Calculated properties

Pt_4 on W(110)-(2×1)-O (0.5 ML, threefold hollow sites), lowest in energy among the heaped or upright isomers; r2SCAN+rVV10; minimum Pt–Pt distance within the cluster: 2.47 Å; nearest-neighbor distance to a surface W atom: 2.54 Å; cluster charge by Bader (QTAIM) partitioning: -1.62 e; m_s of the cluster (Hirshfeld, net): 0.0 μ_B; cluster/support interaction energy with the isolated cluster kept at its adsorbed geometry (positive for attraction): 12.52 eV
a 6-atom Pt cluster on monolayer MoTe2, lowest flat-lying form; r2SCAN+rVV10 (remark: the flat form isn't level); minimum Pt–Pt distance within the cluster: 2.57 Å; nearest-neighbor distance to a surface Te atom: 2.49 Å; cluster charge by Bader (QTAIM) partitioning: -1.74 e; m_s of the cluster (Hirshfeld, net): 0.0 μ_B; cluster/support interaction energy with the isolated cluster kept at its adsorbed geometry (positive for attraction): 7.33 eV
platinum cluster (n = 6) on a monolayer MoSe2 support, lowest in energy among the heaped or upright isomers; r2SCAN+rVV10; minimum Pt–Pt distance within the cluster: 2.49 Å; nearest-neighbor distance to a surface Se atom: 2.31 Å; cluster charge by Bader (QTAIM) partitioning: -0.29 e; m_s of the cluster (Hirshfeld, net): 1.8 μ_B; cluster/support interaction energy with the isolated cluster kept at its adsorbed geometry (positive for attraction): 5.40 eV